Calculations on NBN* → BN* + N* on Ru(101̄5) with rev-vdW-DF2 (remark: this method missed its lab check; the barrier may be too low, as DFT didn't follow the whole path) yield an activation barrier relative to the adsorbed reactant of 1.13 eV.